Calculated properties

r²SCAN molecular dynamics gives the recoil ejection of H from the surface of initially bare Ge(100), with buckled dimers (p(2×2)), then modified (added HCl: 0.8 per nm²) (kick along the outward normal to the H atom, which has 1 H-Ge bond to the surface and lies 0.52 Å below the highest atom, 1.28 nm² cell at 0 K, one trajectory after a recoil of 3.266 eV) a displacement of H along the outward surface normal after 2.28 fs of 0.53 angstrom, a displacement of H along the outward surface normal after 5.35 fs of 1.05 angstrom, a displacement of H along the outward surface normal after 10 fs of 1.56 angstrom and a displacement of H along the outward surface normal after 16.69 fs of 2.07 angstrom.